DFT results

amorphous SiO2 with 4.1 OH per nm², band of the torsion of OH bonded to Si (mixed with the bend of OH bonded to Si; the higher in wavenumber of 2 such; one mode per cell) at the reacting site after the step O-SiHCl2* + H2O → O-SiHCl(OH)* + HCl (earlier: SiHCl3 binds at O-H and loses Cl as HCl), 1.5 nm² cell by rev-vdW-DF2 (remark: not checked against measurements; one small patch, and a learned potential made the glass; the product may have lower forms) → infrared band strength per cell for out-of-plane polarisation 58 km/mol
otherwise clean Si(001)-(2×1) surface, band of the antisymmetric Si-H stretch of SiH2 bonded to Ge and Si (one mode per cell) at the reacting site before the step SiH2* → SiH* + H* (bridging neighbouring atoms of two dimers in one row (Si and Ge)), A_cell = 2.4 nm² by r²SCAN+rVV10 (remark: not checked against measurements; this method's intensities are noisy on Si and Ge, and weak ones by twofold or more) → infrared band strength per cell for out-of-plane polarisation 40 km/mol
β-Si₃N₄(0001) with 6.0 NH₂/nm² and 6.0 NH/nm², band of the antisymmetric C-H stretch of CH3 bonded to N (the 2nd highest in wavenumber of 3 such; one mode per cell) at the reacting site after the step N-H* + HfCp(NMe2)3 → N-Hf(C5H5)(NMe2)2* + HNMe2, A_cell = 1.5 nm² by DFT-PBEsol (remark: not checked against measurements; the product may have lower forms; rough, from few k-points) → per-cell infrared absorption intensity summed over x and y in the surface plane 29 km/mol